First-principles data

1. acetylacetone (enol) adsorbed on bare wurtzite ZnO(10-10), coverage 0.75 per nm², intact: r²SCAN+rVV10 (remark: at best metastable, as a reacted form is lower in r2SCAN+rVV10) d$_{min}$(C_ads-Zn_surf) 2.07 Å, d$_{min}$(O_ads-Zn_surf) 1.96 Å, d$_{min}$(C_ads-O_surf) 1.51 Å, shortest O-H···O hydrogen bond length, from the adsorbate's H to the acceptor 1.78 Å, largest Δr(C–C) upon adsorption 0.162 Å, largest C-O bond length change upon adsorption 0.067 Å
2. CH on Ir(111) with 15.5 preadsorbed Zn atoms per nm², slab cell with a surface area of 1.03 nm²: rev-vdW-DF2 d$_{min}$(C–Zn), adsorbate C to surface Zn 1.99 Å, C-H bond length of the adsorbed species 1.10 Å
3. GaMe3 adsorbed on bare amorphous InGaZnO4, molecularly adsorbed at 0.86 per nm²: r²SCAN+rVV10 (remark: one small patch, and a learned potential made the glass; at best metastable, as a reacted form is lower in r2SCAN+rVV10) d$_{min}$(C_ads-Zn_surf) 2.32 Å, d$_{min}$(Ga_ads-O_surf) 2.00 Å, largest Ga-C bond length change upon adsorption 0.116 Å